{"compound": "triclinic Cu₂HgSiS₂TeSe", "space_group": "P1", "system": "(001) biaxial strain, ε = -4.5%", "method": "HSE", "longest Te bond length in the first coordination shell [Å]": 2.705, "out-of-plane strain ε⊥ for the (001) orientation [%]": 5.512}
{"compound": "ZrSnTe10", "space_group": "Amm2", "system": "at 8 GPa", "method": "r2SCAN+rVV10", "longest Te bond length in the first coordination shell [Å]": 3.845, "volumetric change [%]": -19.43}
{"compound": "Hg8SeTe7", "space_group": "Pmm2", "system": "+1.2% biaxial strain in the (001) plane", "method": "r²SCAN", "longest Te bond length in the first coordination shell [Å]": 2.867, "out-of-plane strain ε⊥ for the (001) orientation [%]": -1.789}
{"compound": "monoclinic BeCdHg₄Zn₂Te₈", "space_group": "Cm", "system": "P = 2 GPa", "method": "r²SCAN", "longest Te bond length in the first coordination shell [Å]": 2.835, "volumetric change [%]": -4.157}
{"compound": "orthorhombic Pb₃MgHg₂Te₆", "space_group": "Cmmm", "system": "P = 4 GPa", "method": "r²SCAN", "longest Te bond length in the first coordination shell [Å]": 3.167, "volumetric change [%]": -7.346}
{"compound": "triclinic Pb₄Cu₄TeSSe₄", "space_group": "P-1", "system": "(100) biaxial strain, ε = +2.4%", "method": "r²SCAN", "longest Te bond length in the first coordination shell [Å]": 2.700, "out-of-plane strain ε⊥ for the (100) orientation [%]": -3.310}
{"compound": "triclinic C₁₂H₈N₂Te₄", "space_group": "P-1", "method": "r2SCAN+D3(BJ)", "longest Te bond length in the first coordination shell [Å]": 2.064}
{"compound": "monoclinic WReS₂Te₂", "space_group": "Cm", "system": "P = 4 GPa", "method": "r2SCAN+D3(BJ)", "longest Te bond length in the first coordination shell [Å]": 2.752, "volumetric change [%]": -6.834}
{"compound": "monoclinic AcLaTl₂Te₃Se", "space_group": "C2/m", "system": "(001) biaxial strain, ε = +0.5%", "method": "HSE", "longest Te bond length in the first coordination shell [Å]": 3.501, "out-of-plane strain ε⊥ for the (001) orientation [%]": -0.455}
{"compound": "orthorhombic AgInTeS", "space_group": "I2₁2₁2₁", "system": "ε_[100] = -1%, uniaxial", "method": "r²SCAN", "longest Te bond length in the first coordination shell [Å]": 2.814, "average lateral strain [%]": 0.393}
{"compound": "monoclinic Cu₃AgGa₂Al₂Te₈", "space_group": "C2", "system": "(001) biaxial strain, ε = +1.6%", "method": "HSE", "longest Te bond length in the first coordination shell [Å]": 2.771, "out-of-plane strain ε⊥ for the (001) orientation [%]": -0.819}
{"compound": "Cu2SnTe3", "space_group": "Cmc21", "system": "-2% biaxial strain in the (001) plane", "method": "r²SCAN", "longest Te bond length in the first coordination shell [Å]": 2.880, "out-of-plane strain ε⊥ for the (001) orientation [%]": 1.218}